DFT results

Formula & Case & Theory & Remark & Result \\
\hline
the reaction IrH(PF3)4* → Ir(PF3)4* + H* on Ir(111) precovered with 5.0 P per nm² & 1.61 nm² cell & rev-vdW-DF2 & this method puts whole depositions too far uphill & ΔE of reaction with adsorbates at infinite separation -0.42 eV \\
the reaction AlH(N(CH3)2)* → Al(N(CH3)2)* + H* on Al/Cu-terminated θ-CuAl2(101) & - & r2SCAN+rVV10//rev-vdW-DF2 & this method puts whole depositions too far uphill & ΔE of reaction with adsorbates at infinite separation -0.23 eV \\
surface step Si$_3$H$_8$* + F* → SiH$_3$SiH$_2$SiH$_2$* + HF* on the Si-terminated (112) surface of tetragonal MoSi$_2$ with 14.5 pre-adsorbed F per nm² & supercell area of 1.24 nm² & optB88-vdW//rev-vdW-DF2 & not checked against measurements; the surface itself rearranges; the layer rearranges into a lower form than its reference; an adsorbed state may be short-lived; the layer rearranges into a higher form than its reference, and a lower one may exist; the layer has a lower arrangement that the search missed; may include a further rebuilding of the surface & ΔE of reaction with adsorbates at infinite separation 1.30 eV \\
HCO* → CO* + H* on Rh(100) & - & RPBE//rev-vdW-DF2 & not checked against measurements & ΔE of reaction with adsorbates at infinite separation -0.87 eV \\
reaction Ni(tmeda)Cl2* + Al(N(CH3)2)2* → Ni(tmeda)Cl* + Al(N(CH3)2)2Cl* on Al-terminated Ni2Al3(10-11) & tmeda: tetramethylethylenediamine & rev-vdW-DF2 & this method puts whole depositions too far uphill & ΔE of reaction with adsorbates at infinite separation -0.95 eV \\
Hf(NH$_2$)F$_4$* → Hf(NH$_2$)F$_3$* + F* on Hf/N-terminated HfN(100) & - & RPBE//rev-vdW-DF2 & this method puts whole depositions too far uphill & ΔE of reaction with adsorbates at infinite separation 0.56 eV \\
Ge(100)-(2×1), with one I on each dimer atom & etch step (*Ge)2(*GeI)GeI + F2(g) → (*Ge)2GeIF + *GeIF (F2 breaking the Ge-Ge dimer bond), 1.28 nm² cell & HSE06-D3(BJ)//r2SCAN+rVV10 & not checked against measurements & product energy relative to the separated reactants -4.84 eV; reaction energy E$_{rxn}$ of product formation at the best site located, referenced to infinitely separated reactants -5.04 eV \\
Al(C$_2$H$_5$)$_3$Br(ads) → Al(C$_2$H$_5$)$_2$Br(ads) + C$_2$H$_5$(ads) on Al-terminated ZrAl3-type ZrAl$_3$(110) & - & r2SCAN+rVV10//rev-vdW-DF2 & this method puts whole depositions too far uphill & ΔE of reaction with adsorbates at infinite separation -0.73 eV \\
CH$_3$N(CH)CH$_2$* fragmentation step giving CH$_3$NCH$_2$* + CH* on an Pt(111) slab & - & RPBE//rev-vdW-DF2 & not checked against measurements & ΔE of reaction with adsorbates at infinite separation 0.21 eV \\
silicon-rich a-SiN:H ([H] = 13 at.%, cell composition Si$_{52}$N$_{56}$H$_{16}$) & reaction Si-N + HBr → Si-Br + H-N of one molecule with one Si-N bond, at one 1.74 Å bond picked for a low transition state and for a low product, with the attacked Si bonded to 2 N and 2 Si, and the leaving N to 1 H and 2 Si at angles of 113° and 138° to the bond & r2SCAN+rVV10 & this method missed its lab check on reaction energies; the glass is a bond-switching model; the attacked bond doesn't fully break & energy of the product minus that of the free molecule plus the empty glass -0.65 eV \\
SiH$_2$Cl$_2$* dissociation to SiHCl$_2$* + H* on the (10$\bar{1}$2) face of Si-terminated NbSi$_2$ carrying 3.9 N(CH$_3$)$_2$ per nm² & supercell area of 1.53 nm² & r2SCAN+rVV10//rev-vdW-DF2 & not checked against measurements; an adsorbed state may be short-lived; it may split as it lands; the surface itself rearranges; the layer rearranges into a higher form than its reference, and a lower one may exist & ΔE of reaction with adsorbates at infinite separation -0.22 eV \\
N$_2$H$_4$* + I* → NH$_2$NH* + HI* on Mo(321) (5.4 I/nm² precoverage) & supercell area of 1.11 nm² & r2SCAN+rVV10//rev-vdW-DF2 & not checked against measurements; the layer rearranges into a higher form than its reference, and a lower one may exist & ΔE of reaction with adsorbates at infinite separation 1.16 eV \\
reaction Co(CH3C(O)CHC(CH2)O)(acac)2* → Co(acac)2* + CH3C(O)CHC(CH2)O* on Al/Co-terminated CoAl(110) & acac: acetylacetonate & optB88-vdW//rev-vdW-DF2 & this method puts whole depositions too far uphill; close to its periodic image, so may depend on the cell's size; the program warned about an electronic state & ΔE of reaction with adsorbates at infinite separation -1.00 eV \\
otherwise adsorbate-free GaP(110) & reaction AsH2* + H* → AsH* + H2(g) (elimination from an adsorbed fragment; the group's H leaves with the other site's H) at two bonded surface atoms (Ga-AsH2 and P-H), cell area 1.25 nm² & r2SCAN+rVV10 & not checked against measurements & reaction energy to the separated products 0.77 eV; reaction energy to the adsorbed products, before desorption 0.72 eV; desorption energy of the gas-phase product 0.05 eV \\
hydrogen-passivated Si(100)-2×1 surface with one hydrogen atom on each dimer atom & etch step (*Si)2(*SiH)Si• + Br2(g) → (*Si)2(*SiH)SiBr + Br(g) (the dangling bond taking Br from Br2), cell area 1.18 nm² & HSE06-D3(BJ)//r2SCAN+rVV10 with a ωB97M-V cluster correction & not checked against measurements; without the halogen atom's spin-orbit coupling & ΣE(isolated products) − ΣE(isolated reactants) -1.71 eV \\
the reaction CoH* + H* → Co* + H2* on Co/Si-terminated CoSi2(110) & - & optB88-vdW//rev-vdW-DF2 & this method puts whole depositions too far uphill & ΔE of reaction with adsorbates at infinite separation -0.04 eV \\